DFT results

* Y$_2$PtN$_2$ in I4/mmm, neutral antisite Pt on the Y sublattice, 25-site supercell: r²SCAN+SOC density of states within about 0.4 eV of the Fermi energy 0.305 states/eV per atom